Computed values

- H₂Se on the Si(100)-(2×1):H surface, one H on every dimer atom, 0.85 intact molecules per nm²: HSE06-D3//r2SCAN+rVV10 (remark: not checked against measurements) adsorption energy (negative if bound) -0.27 eV